Simulation summary

Compound  Space group  System  Method  Remark  Result
Cd2ScN  R-3m  -  r2SCAN+D3(BJ)  -  N(E) within ~0.4 eV of EF 0.548 states/eV per atom
Co2TeSeS2  P21  2 + 2 superlattice  r²SCAN  -  angle β between the conventional lattice vectors a and c 90.53 °
GaAlSeS  P3m1  -  MGGAC  -  electron effective mass 0.60 m_e
cubic BaNbO3  -  -  LDA  doubtful: it includes the strain energy of another functional's geometry  ΔHf -3.26 eV per atom
Pd2Te  P6_3/mmc  -  r2SCAN+rVV10  -  N(E) within ~0.4 eV of EF 0.514 states/eV per atom
Ni2Au  P-3m1  -  SevenNet-l3i5 (machine-learned potential)  -  volume 13.8 Å³/atom
SrCaVO3  P2/m  m/n superlattice, m = 1, n = 1  r2SCAN+D3(BJ)  not the ground state  total magnetic moment per atom 0.50 μ_B/atom
MnPd2Ge  Cmcm  -  MGGAC  -  N(E) within ~0.4 eV of EF 0.353 states/eV per atom; spin polarization around the Fermi energy -11.51 %; maximum local spin moment 4.164 μ_B
Cs2AuCuTeSe  C2/m  m/n superlattice, m = 2, n = 2  HSE06  -  theoretical density 4.805 g cm⁻³; nearest-neighbor distance averaged over all atoms 2.867 Å; unit-cell parameter a 16.27 Å; cell length b 5.631 Å; c 11.06 Å; angle β between the conventional lattice vectors a and c 90.88 °
CdSiAsP  P-4  m/n superlattice, m = 2, n = 2  vdW-DF-C09  doubtful: it includes the strain energy of another functional's geometry  ΔHf -0.12 eV per atom
NbSeSH  R3m  m/n superlattice, m = 1, n = 1  rev-vdW-DF2  -  incompressibility 59 GPa
Ta5V5Cu2  Pmmm  m/n superlattice, m = 1, n = 1  LDA  -  N(E) within ~0.4 eV of EF 1.232 states/eV per atom
Ir2In3  P-3m1  -  PET-OMAD-S (machine-learned potential)  -  elastic constant C44 46.67 GPa; Poisson's ratio (Voigt–Reuss–Hill average) 0.337; vL (polycrystal) 4.078 km s⁻¹; speed of sound (shear waves, polycrystal) 2.022 km s⁻¹; elastic-constant Debye temperature TD 252.3 K
FeNi4  I4/m  -  MEAM (force field)  -  GH 83.66 GPa; E_Hill 217.5 GPa; elastic constant C11 273.3 GPa; elastic constant C12 121.5 GPa; elastic constant C13 146.8 GPa; elastic constant C33 251.5 GPa
YZrCo2Al  Imm2  -  GGA-PBEsol  -  ΔHf -0.38 eV per atom
TiNbAl2  P4/mmm  m/n superlattice, m = 1, n = 1  r²SCAN  -  elastic constant C33 209.9 GPa; elastic constant C44 123.4 GPa; Poisson's ratio (Voigt–Reuss–Hill average) 0.271; vL (polycrystal) 6.907 km s⁻¹; speed of sound (shear waves, polycrystal) 3.872 km s⁻¹; elastic-constant Debye temperature TD 505.3 K
La4MgAgPb2  P4/mmm  m/n superlattice, m = 3, n = 3  GGA-PBEsol  -  volume 29.4 Å³/atom
Ni3GeTe2  -  free-standing 2D crystal  MS-B86bl  doubtful: it includes the strain energy of another functional's geometry  ΔHf -0.31 eV per atom
BeGa2Te4  I-4  -  PET-OMat-S+D3(BJ) (machine-learned potential)  -  GH 26.30 GPa; E_Hill 64.43 GPa; elastic constant C11 63.00 GPa; elastic constant C12 30.07 GPa; elastic constant C13 26.88 GPa; elastic constant C33 58.38 GPa
MnCu2Ag2ZnAl2  P4mm  m/n superlattice, m = 1, n = 1  r²SCAN  doubtful: it includes the strain energy of another functional's geometry  ΔHf -0.10 eV per atom
Co2PtPdCuSi  Pmm2  m/n superlattice, m = 3, n = 3  GGA-PBEsol  -  total magnetic moment per atom 0.41 μ_B/atom
FeIr4ZnGa2  P4/mmm  -  HISS  -  N(E) within ~0.4 eV of EF 0.129 states/eV per atom; spin polarization around the Fermi energy 18.39 %; maximum local spin moment 3.704 μ_B
SrCaMgH6  P-3m1  m/n superlattice, m = 2, n = 2  HSE06  -  theoretical density 2.601 g cm⁻³; nearest-neighbor distance averaged over all atoms 2.042 Å; unit-cell parameter a 5.376 Å; c 8.063 Å; average distance from Sr to its 12 nearest neighbors 2.616 Å; average distance from Ca to its 12 nearest neighbors 2.548 Å
La2Pd4Sb2AsP  P2_1/m  m/n superlattice, m = 2, n = 2  HSE06  -  calculated band-gap energy 0.00 eV
Fe4Ni2AlGa  P-4m2  2 + 2 superlattice  GGA-PBEsol  -  volume 11.3 Å³/atom
Si2SnGe  P-4m2  m/n superlattice, m = 1, n = 1  GGA-PBEsol  -  GH 45.49 GPa; E_Hill 112.0 GPa; Poisson's ratio (Voigt–Reuss–Hill average) 0.231; empirically predicted hardness HV 6.869 GPa; vL (polycrystal) 5.514 km s⁻¹; speed of sound (shear waves, polycrystal) 3.260 km s⁻¹
KRbTiCl5  Pmmm  1 + 1 superlattice  rMS-RPBEl  -  N(E) within ~0.4 eV of EF 0.262 states/eV per atom; spin polarization around the Fermi energy 100 %; maximum local spin moment 0.885 μ_B
CoPd2InSb  P-6m2  -  GGA-PBEsol  -  ΔHf -0.29 eV per atom
MnSe  P6_3/mmc  -  r²SCAN  not the ground state; doubtful: it relaxed to a cell whose proportions differ from the given one's by over 8%  maximum local spin moment 4.399 μ_B
HfNiAuSi2  I-4m2  -  PET-OMat-S (machine-learned potential)  -  GH 42.36 GPa; E_Hill 116.5 GPa; elastic constant C11 181.6 GPa; elastic constant C12 138.0 GPa; elastic constant C13 134.5 GPa; elastic constant C33 239.9 GPa
SrCaNb2O6  P4/mmm  m/n superlattice, m = 1, n = 1  TASK  -  calculated band-gap energy 0.00 eV
Cr4CoNiB4  Pmmm  m/n superlattice, m = 1, n = 1  r²SCAN  -  volume 8.6 Å³/atom